1. HfZrMo₄O₁₆ (C2), biaxially strained by +1% in the (001) plane: r²SCAN theoretical band gap 3.27 eV
2. Pb2ZnS2Se (Cmc21), on the lattice of Cd2ZnS2Se: GGA-PBEsol (remark: doubtful) hole mass (harmonic mean over directions) 0.444 m_e